Calculations on the (100) surface of Na3AuO2 (P42/mnm) (9.7 Å film) with DFT (r2SCAN) yield a surface energy of 0.6 J/m2.

With DFT (r2SCAN), we obtain for neutral Ti_i in Pt3Ti2Zr3 (P6_3/mcm, no. 193) (cell size N_atoms = 32) a density of states within about 0.4 eV of the Fermi level of 0.965 states/eV per atom.

Experiment gives undoped MgSe (zincblende, F-43m) a band gap of 4.0 eV. Calculations on Rh_Mg in zinc-blende magnesium selenide (F-43m, no. 216) (doped with 6.25% rhodium) with MGGAC yield a calculated widest gap near the Fermi level of 1.712 eV and a calculated gap between filled and empty levels of 1.712 eV.

Calculations on BaHfO6PbZr (Cm, no. 8) with DFT (LDA) yield an energy of formation of -3.4 eV/atom.

When SnO2 (P42/mnm) is measured, the band gap is 3.5 eV (approximate). With DFT (LDA), we obtain for rutile stannic oxide a calculated widest gap near the Fermi level of 0.735 eV and a calculated gap between filled and empty levels of 0.735 eV.

Calculations on Al_In in In3La3Pt2Rh (P31m, no. 157) (1 out of 9) with PBEsol+DMFT yield a largest lasting moment of a d shell in the paramagnet of 0.040 μB and a largest instantaneous moment of a d shell of 1.170 μB.

Calculations on CdCuInS4Zn (I-4, no. 82) with hybrid DFT (HSE06) yield an energy of formation of -0.7 eV/atom.

With AM05, we obtain for BaMgRu2O8 (I-4) (remark: doubtful: it includes the strain energy of another functional's geometry) an energy of mixing from BaRuO4 and MgRuO4 in the I41/a structure of 85.80 meV/atom.

Calculations on the (110) surface plane of Al7Ti3 (C2/m, no. 12) (7.5 Å thick layer) with MACE-MPA-0 (machine-learned potential) yield a surface energy of 1.7 J/m2.

Calculations on the (100) surface plane of ordered Cd0.4Zn0.6Se (I-4m2, no. 119) (6.1 Å thick layer) with hybrid DFT (HSE06) yield a surface energy of 0.4 J/m2.

Calculations on the (110) surface plane of ordered Mg0.5Cd0.5Te (Pmc2_1, no. 26) (11.9 Å thick layer) with BLYP+D3(BJ) (remark: doubtful: it includes the strain energy of another functional's geometry) yield a surface energy of 0.5 J/m2.

With DFT (r2SCAN), we obtain for the (110) surface plane of Ga2MnPd (P4/mmm, no. 123) (5.9 Å thick layer) a density of states within about 0.2 eV of the Fermi level of 0.524 states/eV per atom, a spin polarisation near the Fermi level of -30.92 % and a largest spin moment on one atom of 3.716 μB.

With DFT (r2SCAN), we obtain for Zr_Ti in AuRuTi2 (P4/mmm, no. 123) (1 out of 16) a substitution energy of 0.0 eV.

Calculations on FeSb2Zr6 (P-62m, no. 189) with HSE12s yield a density of states within about 0.4 eV of the Fermi level of 0.683 states/eV per atom.

Calculations on Ti5Zn2Ga5 (C2/m) with rMS-RPBEl yield a density of states within about 0.4 eV of the Fermi level of 0.568 states/eV per atom.

With TPSS, we obtain for a neutral Ge interstitial in Ge7Si (Pm) (64-atom cell) (remark: doubtful: the moment doesn't fit the electron count, so bands are partly filled on this k-mesh) a calculated gap between filled and empty levels of 0.000 eV.